First-principles data

We ran PBE0-D3(BJ)/SMD//B3LYP-D4 on aqueous-phase Ge-O bond scission by H3PO4 in the SiGe oxide model cluster Ge(OH)3-OSiH3 (2 further explicit waters, etchant at 1 mol/L, associative path) (remark: this method missed its lab check; in ωB97M-V/SMD it lies below a neighboring minimum, so is no barrier from that side) and found that its Gibbs free energy of the second transition state (H transfer) relative to the separated reactants at 25 °C is 32.2 kJ/mol. We ran PBE0-D3(BJ)/SMD//B3LYP-D4 on Ge–N bond breaking by HF2⁻(aq) in the GeF3-NHGe(OH)3 cluster model of an oxidized Ge nitride surface (3 further explicit waters, etchant at 1 mol/L, associative path) (remark: this method missed its lab check; in ωB97M-V/SMD it lies below a neighboring minimum, so is no barrier from that side) and found that its free energy of the second transition state (3 hydrogen transfers) with respect to the isolated reactants at 25 °C is -28.2 kJ/mol. We ran PBE0-D3(BJ)/SMD//B3LYP-D4 on the aqueous cleavage of the Si-O bond of Si(OSiH3)F2-OSiH3 (a cluster model of SiO2) by H3PO4 with H3O⁺ (3 further explicit waters, etchant at 1 mol/L, its parts already together, associative path) (remark: this method missed its lab check; in ωB97M-V/SMD it lies below a neighboring minimum, so is no barrier from that side) and found that its Gibbs free energy of the second transition state (H transfer) relative to the separated reactants at 25 °C is 51.8 kJ/mol. We ran ωB97M-V/SMD//B3LYP-D4 on the aqueous oxidation of the Si-Si bond of Si(OH)3-SiH2PH2 (a cluster model of phosphorus-doped silicon) by H2O2 (3 further explicit waters, etchant at 1 mol/L, multistep oxidation) (remark: this method missed its lab check; in ωB97M-V/SMD it lies below a neighboring minimum, so is no barrier from that side) and found that its Gibbs free energy of the second transition state (H transfer) relative to the separated reactants at 25 °C is 64.8 kJ/mol.